DFT results

* hexagonal Co3Ge2Nb3Si [P-6, hexagonal]: DFT (PBEsol) ρ 8.529 g/cm³, average nearest-neighbor distance 2.438 Å, length of lattice vector a 6.206 Å, lattice parameter c 3.671 Å, mean distance between the niobium site and the 7 closest atoms 2.652 Å
* PbSnSSe [P4/mmm]: DFT (PBEsol) ρ 6.952 g/cm³, average nearest-neighbor distance 2.962 Å, length of lattice vector a 4.189 Å, lattice parameter c 5.947 Å, mean distance between the tin site and the 6 closest atoms 2.966 Å
* monoclinic MoSi6TaTi [P2, monoclinic]: r2SCAN meta-GGA ρ 6.543 g/cm³, average nearest-neighbor distance 2.533 Å, length of lattice vector a 4.702 Å, unit cell dimension b 6.501 Å, lattice parameter c 4.717 Å, β angle of the conventional unit cell 119.7 deg
* SrZn13 [Fm-3c], -2% biaxial strain in the (001) plane: DFT (PBEsol) ρ 7.403 g/cm³, average nearest-neighbor distance 2.544 Å, shortest bond length from Zn to its first coordination sphere 2.466 Å, largest Zn–ligand distance in the first coordination shell 2.935 Å, ε⊥ (normal to the (001) plane) 0.951 %